an O vacancy with added 2 H near the interface of amorphous HfO2 on amorphous Al2O3, 0.1 Å into the amorphous Al2O3 from interface 1 by HISS (remark: one site in one model; includes a wider rearrangement of the stack; the same calculation in HSE06 missed its lab check) → +2/0 trap level above the valence band edge of amorphous HfO2 4.37 eV
V_O with NH added, near the amorphous HfO2/amorphous SiO2 interface, within non-crystalline HfO2, 1.2 Å from interface no. 1 by DFT (r2SCAN) (remark: one site in one model; a metastable level in HSE06; the passivant doesn't stay bonded at the defect; includes a wider rearrangement of the stack; the same calculation in HSE06 missed its lab check) → +3/+2 trap level above the valence band edge of amorphous HfO2 1.41 eV